{"formula": "monoclinic Cu₂SiTe₃", "sg": "Cc", "xc": "Boltzmann equation in r2SCAN", "ratio of the lattice thermal conductivity in r2SCAN at 300 K in the best direction to that in the worst": 1.06, "lattice thermal conductivity in r2SCAN at 300 K in the worst direction [W/(m K)]": 6.12, "mean width of the phonons, as a share of their frequency, in r2SCAN at 300 K [%]": 1.3, "mean lattice thermal conductivity at 300 K by the Boltzmann equation in r2SCAN [W/(m K)]": 6.25}